| formula | symmetry | case | functional | surface formation energy [J/m²] |
|---|---|---|---|---|
| (010) AgMg2InSe4 surface | Cm, no. 8 | - | r²SCAN | 0.41 |
| (10-12) SrHg2 surface | P6/mmm, no. 191 | - | r2SCAN+rVV10 | 0.75 |
| (110) Cr2B surface | I4/mcm, no. 140 | no spin | r²SCAN | 4.12 |
| (12-3) Ti3VMo surface | P21/m, no. 11 | - | r²SCAN | 2.31 |
| MnCo5Ga2 | R-3m | (01-15) surface | r²SCAN | 2.29 |
| (011) Y4In2O surface | P21/m, no. 11 | - | r2SCAN+rVV10 | 1.12 |
| (010) PdIr7N16 surface | P1, no. 1 | - | r²SCAN | 1.16 |
| (101) Rh3Pd surface | P4/mmm, no. 123 | - | r²SCAN | 2.30 |
| (120) β-LiGaO2 surface | - | - | r²SCAN | 1.45 |
| (011) La2AlGe2 surface | Immm, no. 71 | - | r2SCAN+rVV10 | 1.07 |
| Dy3Cu2Ga3 | Cmcm | (010) surface | r²SCAN | 1.02 |
| (100) NaSi surface | C2/c, no. 15 | - | r2SCAN+rVV10 | 0.33 |
| (13-3) Pd6B surface | C2/c, no. 15 | - | RPBE | 1.22 |
| (100) K2GeAs2 surface | Ibam, no. 72 | - | r²SCAN | 0.29 |
| (010) MnFeGa surface | Pnma, no. 62 | - | r²SCAN | 1.86 |
| (101) Ag2InBSe4 surface | I-4, no. 82 | - | r2SCAN+rVV10 | 0.40 |